[r2SCAN] O interstitial solute at the 22° (10 -9 -1 7)/(5 -11 6 7) asymmetric GB in hcp-Ru, MLFF-screened site, rank 55 out of 136 counting from the most stable, areal solute concentration 0.84 atoms/nm²: shortest O–Ru interatomic distance = 1.98 angstrom, QTAIM (Bader) atomic charge of the O solute = -0.98 e, O solute Voronoi volume = 11.6 Å3